{"compound": "tetragonal Ti2N", "space_group": "P4_2/mnm", "system": "B_i migration", "method": "DFT-r2SCAN", "remark": "not checked against measurements", "migration barrier for diffusion along [001] (without zero-point energy) [eV]": 0.53, "migration barrier for diffusion along [001] (with zero-point energy) [eV]": 0.50}
{"compound": "Ta4N5", "space_group": "I4/m", "system": "B migration by the interstitial mechanism", "method": "PBEsol on rescaled r2SCAN geometries", "remark": "not checked against measurements; one hop wasn't confirmed by a DFT saddle, so a barrier may be higher; a lower path may have been missed", "migration barrier for diffusion along [001] (without zero-point energy) [eV]": 2.87, "migration barrier for diffusion along [001] (with zero-point energy from r2SCAN) [eV]": 2.86}
{"compound": "hexagonal Ti5Si3", "space_group": "P6_3/mcm", "system": "He_i migration", "method": "r2SCAN+rVV10 on rescaled r2SCAN geometries", "remark": "not checked against measurements", "migration barrier for diffusion along [001] (without zero-point energy) [eV]": 0.40, "migration barrier for diffusion along [001] (with zero-point energy from r2SCAN) [eV]": 0.34}